DFT results

| formula | symmetry | system | method | remark | result | experiment |
|---|---|---|---|---|---|---|
| Pt5AgAs | P4/mmm, No. 123 | - | r2SCAN meta-GGA | - | mass density 16.99 g/cc; formation energy with respect to competing phases 46 meV atom⁻¹; E_coh 4.99 eV/atom; electronic density of states at the Fermi level N(EF) 0.65 per eV per atom | - |
| La4ThN4 | R-3m | - | r2SCAN meta-GGA | - | formation energy from the elements -1.45 eV/atom | - |
| Lu11Y12PdO24(O2)12 | Cm, No. 8 | - | r2SCAN meta-GGA | - | formation energy from the elements -3.07 eV/atom | - |
| ordered MgSe0.8S0.2 | Immm, No. 71 | - | HSEsol | - | calculated minimum direct band gap 2.69 eV; mass density 4.00 g/cc; formation energy with respect to competing phases 8 meV atom⁻¹ | - |
| Fe8(AsO4)(PO4)7 | P1, No. 1 | - | r2SCAN+U | - | incompressibility 7 GPa | - |
| LiCrTiO4(110) | Imma, No. 74 | - | r2SCAN+U | - | E_ads(H) on an anion -0.28 eV | - |
| NaScTiO4 | Pmc21 | - | DD-r2SCANH | - | DD-r²SCANH Eg(min. direct) − Eg(fundamental) 0.02 eV | - |
| ordered ZnTe0.75Se0.25 | P-43m, No. 215 | - | r2SCAN+rVV10 | - | formation energy from the elements -0.59 eV/atom | - |
| TiV2O7 | Pa-3, No. 205 | - | r2SCAN meta-GGA | - | incompressibility 68 GPa | - |
| Hf2TiN3 | P-3m1, No. 164 | - | OFR2 | - | magnetic moment per atom 0.00 μB/atom | - |
| Na2Pt2Ge | P-3m1, No. 164 | - | optB86b-vdW | - | mass density 8.50 g/cc; formation energy with respect to competing phases 154 meV atom⁻¹; electronic density of states at the Fermi level N(EF) 0.34 per eV per atom | - |
| NiGeTeO6 | P-31c, No. 163 | - | r2SCAN+U+rVV10 | - | magnetic moment per atom 0.00 μB/atom | - |
| V3B2 | P4/mbm, No. 127 | point defect P_i | r2SCAN meta-GGA | with one B atom pushed out of its site, with the framework broken | interstitial phosphorus binding energy -2.65 eV | - |
| WZ InP | - | - | r2SCAN+rVV10 | - | mass density 4.75 g/cc; formation energy with respect to competing phases -247 meV atom⁻¹; E_coh 3.44 eV/atom | InP (sphalerite, F-43m): cohesive energy 157.4 kcal/mol (heat of atomization from formation and evaporation heats); InP (zincblende, F-43m): density 4810 kg/m³ (298 K) |
| MgScAlO4 | R3m, No. 160 | - | r2SCAN meta-GGA | - | formation energy from the elements -3.38 eV/atom | - |
| LuAg4(110) | I4/m, No. 87 | - | r2SCAN meta-GGA | - | work function 4.24 eV | - |
| Nb5Ge3B | P63/mcm | (11-22) surface | r2SCAN meta-GGA | - | surface energy 2.15 J/m2 | - |
| NaIrSe2 | P-3m1, No. 164 | - | r2SCAN+rVV10 | - | average volume per atom 20.2 Å^3/atom | - |
| Ba8Bi16O47S | Cm | - | HSEsol | - | magnetic moment per atom 0.00 μB/atom | - |
| Mn3FeCo4(001) | P4/mmm, No. 123 | - | r2SCAN meta-GGA | - | surface energy 2.40 J/m2 | - |
| V8GaC4 | P63/mmc, No. 194 | - | r2SCAN meta-GGA | - | average volume per atom 11.1 Å^3/atom | - |
| Y3ZnC3(101) | Pmma, No. 51 | - | r2SCAN+D4 | perhaps lowered by a distortion | surface energy 1.31 J/m2 | - |
| SnSeS | P21/c, No. 14 | - | HSE06 hybrid DFT | - | calculated minimum direct band gap 2.25 eV | - |
| Zr5Sn2C3 | R-3m, No. 166 | - | DFT (PBEsol) | - | average volume per atom 16.6 Å^3/atom | - |